Ca1 F7 Rh1 (Imma) by r2SCAN meta-GGA → mass that the first step gives off as F2 6.9 %